Calculated properties

crystal, space group, system, method, remark, result
TiB2, "P6/mmm, No. 191", "C_i, alternative low-energy configuration, C coordinated to 2 B and 3 Ti, 1.61 Å from the closest B site of the defect-free lattice", r2SCAN, not checked against measurements, "energy above the r2SCAN most stable configuration, 2-fold B-coordinated C with host B shifted from its lattice positions, ZPE not included 0.14 eV"
m-HfO2, -, "(O_i–Nb_Hf) defect complex, charge -2, spin 1/2, about C1 symmetry, nucleus: Hf with 7 O at 2.04 to 2.24 Å, 4.14 Å from the atom with the most spin", HSE06, hardly checked against measurements for such a metal; the isotropic part lacks core polarization, smallest-magnitude principal value of the ¹⁷⁷Hf hyperfine tensor 3.57 MHz; ¹⁷⁷Hf HFC principal value Aii (second largest in magnitude) 3.62 MHz; ¹⁷⁷Hf A-tensor eigenvalue of largest magnitude 4.67 MHz
Zn diffusion along the Σ13 (320)[001] symmetric tilt grain boundary in fcc Cu, -, -, RPBE, the same calculation in r2SCAN missed its lab check, E_segr vs the solute in its ground-state site in bulk Cu (<0 = bound) -0.16 eV
Hf(NH2)I3 + NH3 → Hf(NH2)2I2 + HI (gas-phase protonolysis), -, -, r2SCAN-D4//ωB97X-D3(BJ), the same calculation in ωB97M-V missed its lab check on activation energies; the saddle lies below the separated products, activation enthalpy at 298 K relative to the separated reactants on the singlet surface 54.2 kJ mol⁻¹
(111) BaF2, -, "reaction Ba* + 2 F* + 2 SiCl4(g) → Ba vacancy + BaCl2(g) + 2 SiFCl3(g) at a top Ba atom (originally bonded to 7 F), surface area of 1.48 nm² per cell", HSE06-D3(BJ)//r2SCAN+rVV10, r2SCAN+rVV10 missed its lab check on which materials etch, ΔE_rxn per atom removed (overall reaction) 4.39 eV
bare Mo(110), -, "C atom (in CH3; bonded to 3 H, and to 3 Mo of the surface) of reacted ZnMe2 (split into CH3Zn (on Mo) and CH3 (on Mo)), coverage 0.89 per nm²", RPBE ΔSCF on r2SCAN+rVV10 geometries, "its lab check passed, but had no case like this; other products may be lower", "C 1s binding energy (referenced to the Fermi level, calibrated to one measured line) 284.24 eV"
α-Ga2O3 (R-3c) with F on 2.08% of the O sites (1.3×10²¹ cm⁻³), -, "periodic array of neutral dopants, at the undoped r2SCAN lattice, no spin-orbit coupling", HSE06 on r2SCAN geometries, this method missed its lab check, computed change in Eg on adding as many electrons to the undoped host in jellium -0.138 eV; optical effective mass for the same electron doping modelled by a uniform neutralising background instead of dopants 0.411 m₀; bare free-carrier plasmon energy of the impurity-free host with the same number of added electrons in jellium 2.08 eV
β-Si3N4(0001) with surface group densities of 6.0 nm⁻² for OH and 6.0 nm⁻² for NH, -, "etch step (*N)Si(OH)3 + H2O(g) → *NH + Si(OH)4(g) (H2O breaking the last Si-N back bond; once the site has reacted with 2 H2O), simulation cell of 1.50 nm²", rev-vdW-DF2//r2SCAN+rVV10, "not checked against measurements; the reference surface relaxed to a lower form; the surface is metastable, as it has a lower form", E_ads = E(surface + reactant) − E(surface) − E(reactant) -0.62 eV; ΣE(isolated products) − ΣE(isolated reactants) -0.02 eV; reaction energy from separated reactants to adsorbed products -1.10 eV; energy required to desorb the volatile reaction product 1.07 eV
H-Si(111) surface with each top Si atom singly terminated, -, "etch step (*Si)2SiI2 + I2(g) → (*Si)SiI3 + *SiI (I2 breaking the Si-Si back bond; once the site has reacted with 1 HI), simulation cell of 1.15 nm²", HSE06-D3(BJ)//r2SCAN+rVV10, not checked against measurements, E_ads = E(surface + reactant) − E(surface) − E(reactant) -0.72 eV
low-cristobalite SiO2(101) (single-silanol coverage: 4.9 nm⁻²), -, "band of the Si-O stretch of O bonded to In and Si (one mode per cell) at the reacting site before the step In-O-H* + HfCl4 → In-O-HfCl3* + HCl (earlier: InMe3 binds at O-H and loses Me as CH4, then H2O replaces the grafted group's Me with OH, releasing CH4 (twice)), in-plane cell area of 1.6 nm²", r2SCAN+rVV10, not checked against measurements, IR intensity per cell with the field normal to the surface 160 km/mol
ZnTe, "F-43m, No. 216", "H_i, 1×10²⁰ cm⁻³ of defects in the -1 charge state, neglecting phonon-carrier scattering", PBEsol (partly with r2SCAN force constants) + T-matrix and Boltzmann transport, "the same calculation in r2SCAN missed its lab check on dopants that give free carriers; the defect's scattering is probably a little low; rough, as an atom is too loosely held to be harmonic", average inverse relaxation time for phonon-defect scattering at 0.5 THz (force-constant change ΔK only) 1.5 ns⁻¹; average inverse relaxation time for phonon-defect scattering at 1 THz (force-constant change ΔK only) 9.2 ns⁻¹; average inverse relaxation time for phonon-defect scattering at 1.5 THz (force-constant change ΔK only) 52 ns⁻¹; average inverse relaxation time for phonon-defect scattering at 2 THz (force-constant change ΔK only) 59 ns⁻¹
gaseous CrOCl, -, name: chlorooxochromium, G0W0@ωB97X-D3(BJ)//ωB97X-D3(BJ), not checked against measurements, "electron binding energy of occupied level 7, numbered downward from the highest with degenerate levels taken together 12.4 eV; electron binding energy of occupied level 8, numbered downward from the highest with degenerate levels taken together 12.6 eV; electron binding energy of occupied level 9, numbered downward from the highest with degenerate levels taken together 13.4 eV; electron binding energy of occupied level 10, numbered downward from the highest with degenerate levels taken together 13.4 eV; electron binding energy of occupied level 11, numbered downward from the highest with degenerate levels taken together 13.8 eV; electron binding energy of occupied level 12, numbered downward from the highest with degenerate levels taken together 14.5 eV"
As vacancy in the interfacial region between Al2O3 and the Ga-terminated GaAs(001) substrate, -, "1.7 Å from interface 1 into the GaAs, whose upper (001) face is cation-terminated and abuts Al2O3", HSE06, one site in one model; a metastable level; the defect moves or rebonds away from this site; includes a wider rearrangement of the stack; this method missed its lab check, "ε(0/-1) − E_VBM, GaAs 0.91 eV"
germanium in place of an titanium atom in amorphous TiSi, -, averaged over sites, RPBE on r2SCAN geometries, not checked against measurements; a learned potential made the glass; some hops differ from the host atom's; sites were chosen for an easy hop of the host's atom, solute–vacancy binding energy for an adjacent Ti vacancy (positive = attraction) -0.40 eV
anatase TiO2, "I41/amd, No. 141", "(H_i–Mg_Ti) defect complex, charge 0, spin 1/2, about Cs symmetry, nucleus: O with 3 Ti at 1.91 to 2.00 Å, 2.7 Å from the atom with the most spin, mean of 2 alike", HSE06, this charge is never the stable one, atomic p spin population ρp (PAW sphere) 0.032 electrons
Al2O3/4H-SiC(0001) interface, -, O atom (bonded to 1 C at 1.44 Å and 1 Al at 1.74 Å with an angle of 139°; 2.5 Å from the defect's centre; 0.5 Å into the amorphous Al2O3 from the interface at the C face (000-1) of 4H-SiC) at an O vacancy (charge -2; 1.8 Å into the amorphous Al2O3 from the interface at the C face (000-1) of 4H-SiC) in a stack, HSE06 ΔSCF, atoms' shifts narrowly missed their lab check; one small model of the interface, O 1s core-level shift relative to the same atom in the defect-free structure -0.81 eV
added Sc atom in hydrogenated amorphous silicon carbide with 42% H (SiC:H), -, "q = +3, midgap Fermi level, mean over the most stable site in each supercell", DD-PBE0 on r2SCAN geometries, not checked against measurements; the glass is a bond-switching model; charge or spin leaves the guest in some cells; the glass settled further in some cells, solution energy relative to a free scandium atom 0.61 eV
bare Ag(111), -, "ordered monolayer of the thiol C11H24OS (R-SH → RS* + ½ H2, R = 11-hydroxyundecyl), 4.63 molecules per nm², 1 per cell", optB88-vdW on rev-vdW-DF2 geometries, not checked against measurements; without the metal adatoms that real thiolates bind, "ΔE_rxn per molecule (vs uncoated surface + gas, negative if favourable) -2.07 eV"
amorphous In-Ga-O with In:Ga = 1:1, -, "In atom (bonded to 5 O at 2.03 to 2.29 Å), quenched sample no. 5, free of defects", r2SCAN, "such values missed their lab check, which had only other elements; a learned potential made the glass", ¹¹⁵In C_Q 208 MHz; asymmetry parameter of the nuclear quadrupole interaction 0.40
"one Ta atom on free-standing pristine monolayer 1H-WSe2, at 2% biaxial tension", -, -, r2SCAN+rVV10, this method missed its lab check; the top is a crossing of two electronic states, "saddle-point energy for passing through, measured from the free-atom limit -1.78 eV; energy change on moving one Ta atom from the bulk to the transition state for crossing the sheet 6.52 eV"
bare Ru(0001), -, "ordered monolayer of the thiol C18H38S (R-SH → RS* + ½ H2, R = octadecyl)", rev-vdW-DF2, this kind of calculation missed its lab check, "most favourable monolayer density in terms of energy per molecule (of 3.97, 4.54 and 5.29) 4.54 molecules/nm²"
B(CH3)3 + N2H4 → B(CH3)2(NHNH2) + CH4 (gas-phase protonolysis), -, -, PW6B95-D3(BJ)//ωB97X-D3(BJ), the same calculation in ωB97M-V missed its lab check on activation energies, activation enthalpy at 298 K relative to the separated reactants on the singlet surface 82.5 kJ mol⁻¹
the reaction Zr(CH3)2Cp2* → Zr(cyclo[CCHCHCHCH])(CH3)2(Cp)* + H* on Al-terminated D023-ZrAl3(110), -, -, RPBE//rev-vdW-DF2, this method puts whole depositions too far uphill, reaction energy with each species adsorbed separately -0.06 eV
amorphous In-Zn-O with In:Zn = 5:1, -, "In atom (bonded to 6 O at 2.17 to 2.30 Å), quenched sample no. 6, free of defects", HSE06 on r2SCAN geometries, "such values missed their lab check, which had only other elements; a learned potential made the glass", ¹¹⁵In C_Q 178 MHz
amorphous 2:1:1 indium-gallium-zinc oxide, -, "H atom (neighbours Ga at 1.53 Å (which has 3 O); nearest O at 2.14 and 2.80 Å) at an O vacancy with one H 3.1 Å away (charge -1; as H on metal; the missing O was bonded to 1 Ga and 2 Zn; the metals nearest to the vacant site are Zn at 1.6 Å, Ga at 1.6 Å, Zn at 2.2 Å, Zn at 2.6 Å and In at 3.3 Å)", LAK on r2SCAN geometries, "such values missed their lab check, which had only other elements; a learned potential made the glass; the structure isn't a minimum in HSE06; it may ionize in a larger cell; metals trap two of the electrons, and in HSE06 such forms are almost never as stable as charge +1", C_Q(²H) 0.083 MHz; asymmetry parameter of the nuclear quadrupole interaction 0.11
TaN, "P-62m, No. 189", Ni_i, r2SCAN, not checked against measurements; may not be converged with the cell's size, Ni defect formation energy (reference: elemental bulk Ni) 5.69 eV
wurtzite-structure AlN containing 8.33 at.% zinc and 8.33 at.% titanium relative to total cations, -, "Al40Zn4Ti4N48 SQS (one configuration), (0001) film strained biaxially by +1%, homogeneous +P to -P or reverse switching through the layered hexagonal structure", PBEsol, the same calculation in r2SCAN+rVV10 missed its lab check; real films switch at far lower fields, "homogeneous-switching coercive field from the path's steepest slope, forward 24.3 MV/cm; intrinsic coercive field from the maximum slope of the switching path, backward 23.6 MV/cm"
V_Si near the SiO2/Si0.5Ge0.5(001) interface (Si0.5Ge0.5 pseudomorphic to Si), -, "4.9 Å into Si0.5Ge0.5 from interface 1, local environment 2 Ge + 2 Si", HSE06, one site in one model; one charge is only metastable; a nearby site is lower; a lower state of another sort isn't counted; a broken-symmetry spin state; this method missed its lab check, "ε(+1/0) − E_VBM, Si0.5Ge0.5 -0.36 eV; E_CBM(Si0.5Ge0.5) − ε(+1/0) 1.09 eV; (+1/0) charge transition level above the a-SiO2 VBM 3.62 eV; E_CBM(a-SiO2) − ε(+1/0) 3.85 eV"
dissociation of adsorbed CHCCHCCHO into adsorbed CHCCHCCH and O on Rh(100), -, -, RPBE//rev-vdW-DF2, -, reaction barrier measured from the adsorbed reactant 1.12 eV
bilayer of SnSSe (S-Sn-Se from the bottom) on SnSSe (Se-Sn-S from the bottom) sliding from AcB CaB to AcB AbC stacking, -, "stacking sequence read from the bottom up, capital letters denote anions", r2SCAN+rVV10, not checked against measurements, lattice parameter fixed to that of the isolated monolayer 3.736 angstrom; size of the electrostatic potential jump across an isolated SnSSe layer strained to this lattice 0.301 V; change in the electrostatic potential step (top vacuum minus bottom vacuum) 37.2 mV; switchable P_2D (half the absolute change in vertical dipole per area) 0.165 pC/m; interlayer binding energy 15.57 meV Å⁻²; potential energy barrier for sliding one layer over the other 19.09 meV per unit cell
amorphous Ga2O3, -, "O atom (bonded to 3 Ga; 2.70 Å from the defect) at interstitial H (charge -1; as a hydroxyl; nearest metals Ga at 2.4 Å, Ga at 2.5 Å, Ga at 2.7 Å, Ga at 3.3 Å and Ga at 3.3 Å)", r2SCAN, "not checked against measurements; a learned potential made the glass; metals trap two of the electrons; includes a lasting rearrangement of the glass; without the cell's charged background, about 0.2 eV higher per unit of positive charge; with the core hole its sign may differ", O 1s BE shift (initial state only) vs. mean O BE of the defect-free film -0.42 eV; change in the atom's initial-state O 1s binding energy on introducing the defect -0.01 eV
O vacancy with 2 added H atoms near the amorphous HfO2/amorphous InGaZnO4 interface, -, 2.0 angstroms inside the InGaZnO4 (amorphous) from interface 2, HISS, one site in one model; shallow levels aren't counted; the passivant doesn't stay bonded at the defect, "q(EF = E_VBM), a-InGaZnO4 4 e; q at EF = E_CBM of amorphous InGaZnO4 2 e"